Calculated properties

Task: estimate the DFT (PBEsol) result for FrCs3Br4 in Cmmm, no. 65 (-1.5% (010) biaxial strain).
Answer: energy relative to the unstrained structure 2.327 meV per atom and mean in-plane stress σ∥ (positive = tensile) -0.551 GPa

Task: estimate the PET-OMat-S (machine-learned potential) result for InGa3N3As in Cm, no. 8 (+2% (010) biaxial strain).
Answer: energy relative to the unstrained structure 7.253 meV per atom and mean in-plane stress σ∥ (positive = tensile) 3.778 GPa

Q: What does BEEF-vdW give for K2InBiCl6 in R3 (+2.25% shear strain between [11-20] and [0001])?
A: The energy relative to the unstrained structure is 0.314 meV per atom and the shear stress is 0.118 GPa.

Q: What does r2SCAN meta-GGA give for CsSiS3 in P-1, no. 2 (uniaxially strained by +0.75% along [100])?
A: The energy relative to the unstrained structure is 0.394 meV per atom and the uniaxial stress (tension positive) is 0.596 GPa.